DFT results

- bilayer of GaSe-type Ga2SeTe (Te-Ga-Ga-Se from the bottom) on SnSe2 in AbC BaaB stacking, stacking sequence read from the bottom up, capital letters denote anions, lattice-matched by strain: HSE06-D3(BJ) on r²SCAN+rVV10 geometries (remark: not checked against measurements) electrostatic potential step (vacuum above minus below) -264.8 mV